LaGaSe2 (Pm); r2SCAN+rVV10; volume 24.6 Å³ per atom
Zr2CuAuIn2 (Pm); r2SCAN; volume 21.3 Å³ per atom
MgNiB4 (Cmmm); r2SCAN; volume 8.6 Å³ per atom
La2MgPd3P4 (P-4m2); r2SCAN; volume 18.6 Å³ per atom
ScRh6Sn4 (P-6m2); r2SCAN; volume 17.8 Å³ per atom
Pb3RuO7 (Cmmm); r2SCAN; volume 13.9 Å³ per atom
C16H12ClNOS (P-1); r2SCAN+rVV10; volume 10.6 Å³ per atom
Sc5Co2Sb (I4/mcm); r2SCAN; volume 20.2 Å³ per atom